Computed values

With r2SCAN, we obtain for a (010)-oriented orthorhombic BaMo₂F₈ surface in Immm (4.2-Å-thick slab) (remark: not the ground state) an IP of 5.40 eV.

Calculations on a sheet of ThOI2 in R3m (1 layer) with HSE06+D3(BJ) yield an IP of 6.41 eV.

Calculations on the S_Se defect in a sheet of Si₂Se (substituted fraction x = 1/16) with r²SCAN+rVV10 yield an IP of 4.91 eV.

With r²SCAN+D4, we obtain for a 2D sheet of CBiO₃ an IP of 5.63 eV.

Calculations on a (010)-oriented orthorhombic Cd₂ZnS₂Te surface in Imm2 (6.3-Å-thick slab) with PBEsol yield an IP of 5.09 eV.

Calculations on a (100)-oriented tetragonal BaAl₂Te₄ surface in P4/nbm (8.4-Å-thick slab) with HSE06 yield an IP of 6.11 eV.

Calculations on a (112̄0)-oriented rhombohedral CsBrF₆ surface in R3̄m (8.6-Å-thick slab) with PBEsol+D3 yield an IP of 7.76 eV.

With HLE16, we obtain for a (001)-oriented triclinic SnZnO₂ surface in P1̄ (13.3-Å-thick slab) an IP of 6.53 eV.

With r2SCAN, we obtain for the (11-20) surface of Pb3CdTe4 in R-3m (6.7 Å film) an IP of 4.84 eV.

With r2SCAN, we obtain for a (110)-oriented tetragonal HfTe₄ surface in P4/mcc (9.2-Å-thick slab) an IP of 5.01 eV.

Calculations on the (010) surface of Cs2AgCl7 in I4/mmm (11.3 Å film) with PBEsol yield an IP of 6.79 eV.

Calculations on a (010)-oriented monoclinic PbTiO₃ surface in C2/m (3.8-Å-thick slab) with r²SCAN+rVV10 yield an IP of 5.80 eV. Experiment gives PbTiO3 (P4mm) an ionisation energy of 6.9 eV (valence band maximum relative to vacuum).